Calculated properties

amorphous SiO2 with 4.1 OH per nm², band of the antisymmetric C-H stretch of CH3 bonded to N (the 3rd highest in wavenumber of 3 such; one mode per cell) at the reacting site before the step O-H* + (O)2Hf(NEtMe)2* → (O)3Hf(NEtMe)* + HNEtMe (earlier: Hf(NEtMe)4 binds at O-H and loses NEtMe as HNEtMe, then the grafted group loses NEtMe as HNEtMe to another O-H), 1.5 nm² cell
functional: rev-vdW-DF2
remark: such values missed their lab check in r2SCAN+rVV10; one small patch, and a learned potential made the glass
harmonic frequency: 2904 cm⁻¹

α-quartz germania in P3₁21, complex formed by P at the Ge position and Hf at the Ge position (PGe–HfGe), charge +1, C1 symmetry, local vibrational mode: the highest of 9, mainly a stretch of O-P
functional: r2SCAN
remark: its lab check passed, but had no case like this
harmonic vibrational frequency: 1124 cm⁻¹
harmonic vibrational frequency with ¹⁸O substituted for ¹⁶O at an O site 1.52 Å from the defect P atom: 1106 cm⁻¹